Computed values

cubic NiO(110) surface, NiO-terminated, with NiO beneath, from the bulk band edges by HSE06 => electron affinity 1.7 eV; vs experimental value: NiO (Fm-3m): electron affinity 1.8 eV (given as conduction band level)
rhombohedral Ti2S3(10-10) surface (R-3), Ti2S3-terminated, with Ti2S3 beneath by r²SCAN => work function 5.0 eV
t-Te(10-10) surface, Te-terminated, with Te and Te beneath by r²SCAN+rVV10 => surface energy 0.2 J/m2
monoclinic HgCd2S3 (Cc), In on the Cd site, at (0.5, 0.08, 0.5) on Wyckoff site 4a, growth optimized to form this defect by r²SCAN+rVV10 with HSE06 band edges => formation energy with Fermi level at valence band top (charge +1) -1.13 eV, formation energy with Fermi level at valence band top (charge 0) 0.38 eV
tetragonal Cd2SnGeP4(001) surface (I-4), terminated by a half layer of P, with CdGe beneath, from the bulk band edges by r²SCAN => electron affinity 4.5 eV
rhombohedral ordered Ga1.5Al0.5O3(0001) surface (R-3), Ga-terminated, with 3 O and Al beneath by r²SCAN => empty surface states below conduction bottom 0.14 eV, tensile surface stress averaged over directions -2.7 N/m
cubic ordered In0.125Ga0.875As (F-43m), Si on the Ga site, 24g (0.0, 0.25, 0.25) by HSE06 (remark: further charges may be stable) => transition level above valence band (+1/0) 1.05 eV, transition level below conduction band (+1/0) 0.00 eV
hexagonal CaCuSb (P63/mmc), Nd on the Ca site by r²SCAN with HSE06 band edges (remark: 4f levels left out) => transition level above valence band (+1/0) 0.12 eV, transition level below conduction band (+1/0) 0.18 eV